{"formula": "bare (110) face of W", "case": "one impact of a neutral 25 eV Ne atom, incident along the normal, on a line that passes 0.87 Å from W at the top and 0.84 Å from W 2.1 Å below the top, slab at 0 K", "xc": "r2SCAN molecular dynamics", "remark": "one trajectory, not a mean", "maximum depth d_max of Ne below the topmost host atom (negative above it) [angstrom]": -0.91, "projectile–W distance of closest approach [angstrom]": 1.41, "maximum recoil energy Er,max of W slab atoms [eV]": 4.53}